| Crystal | Case | Functional | Remark | Energy relative to AbBcA BcAaB stacking [meV per unit cell] | Vertical distance between the nearest atomic planes of adjacent layers [angstrom] |
|---|---|---|---|---|---|
| bilayer of α-In2Se3-type Ga2S3 (fourfold side up) on α-In2Se3-type Ga2S3 (fourfold side down) with its upper layer shifted 5/12 of the cell's long diagonal from AbBcA AbCcA stacking | sites lettered from the bottom, anions in capitals, AbBcA BcAaB is at 1/3 | r²SCAN+rVV10 | not checked against measurements | 8.44 | 3.193 |